Calculated properties

| Compound | Case | Method | Remark | Result |
|---|---|---|---|---|
| oxygen-vacancy–sulfur complex near the interface of m-HfO2(001) grown on a-SiO2 | defect depth 0.2 Å from interface 1, host m-HfO2 | DFT-r2SCAN | one site in one model; the defect moves or rebonds away from this site; not checked against measurements | binding energy (positive if bound) relative to a free S atom (Fermi level at mid-gap of monoclinic HfO2) 2.99 eV |
| oxygen-vacancy–sulfur complex near the interface of an amorphous Al2O3 film on amorphous In3GaZn2O8 | 0.4 angstroms inside the In3GaZn2O8 (amorphous) from interface 1 | DFT-r2SCAN | one site in one model; a lower structure may be missing; the passivant doesn't stay bonded at the defect; includes a wider rearrangement of the stack; an unsure charge correction; its depth differs with its charge; not checked against measurements | binding energy (positive if bound) relative to a free S atom (Fermi level at the VBM of amorphous In3GaZn2O8) 6.40 eV; binding energy (positive if bound) relative to a free S atom (Fermi level at mid-gap of amorphous In3GaZn2O8) 4.04 eV |
| near-interface Si dangling bond (back-bonds: 2 Si, 1 O) + S, HfO2/SiO2/Si(001) | 0.5 Å inside the Si from interface 4, where its bottom (001) surface meets SiO2 | HISS | one site in one model; the site was built around H, so may be tight; a lower structure may be missing; the passivant also bonds to other atoms; its rebonding leaves an atom further out short of a bond; not checked against measurements | binding energy (positive if bound) relative to a free S atom (charge +1 before and after) 3.75 eV; binding energy (positive if bound) relative to a free S atom (charge 0 before and after) 3.77 eV; binding energy (positive if bound) relative to a free S atom (Fermi level at the VBM of Si) 3.75 eV |
| V_O + S near the interface of amorphous Al2O3 on beta-Ga2O3(-201) | 1.1 Å from interface 1 on the β-Ga2O3 side | HISS | one site in one model; not checked against measurements | binding energy (positive if bound) relative to a free S atom (charge +2 before and after) 1.52 eV; binding energy (positive if bound) relative to a free S atom (charge +1 before and after) 2.37 eV; binding energy (positive if bound) relative to a free S atom (charge 0 before and after) 2.83 eV; binding energy (positive if bound) relative to a free S atom (Fermi level at the VBM of β-Ga2O3) 1.52 eV; binding energy (positive if bound) relative to a free S atom (Fermi level at mid-gap of β-Ga2O3) 1.94 eV; binding energy (positive if bound) relative to a free S atom (Fermi level at the CBM of β-Ga2O3) 2.83 eV |
| an O vacancy with added S near the interface of amorphous HfO2 on amorphous In3GaZn2O8 | 0.1 Å into the amorphous HfO2 from interface 1 | DFT-HSE06 | one site in one model; a lower state of another sort isn't counted; a lower structure may be missing; includes a wider rearrangement of the stack; not checked against measurements | binding energy (positive if bound) relative to a free S atom (Fermi level at the VBM of amorphous In3GaZn2O8) 7.22 eV; binding energy (positive if bound) relative to a free S atom (Fermi level at mid-gap of amorphous In3GaZn2O8) 2.70 eV |